Calculated properties

PBEsol predicts that orthorhombic BaCu<sub>2</sub> in Cmmm has a density of states within about 0.4 eV of the Fermi energy of 0.445 states/eV per atom and a highest Γ-point phonon frequency of the simulation cell of 171.1 cm⁻¹. PBEsol gives monoclinic MgMoS<sub>4</sub> in P2/c a density of states within about 0.4 eV of the Fermi energy of 0.271 states/eV per atom.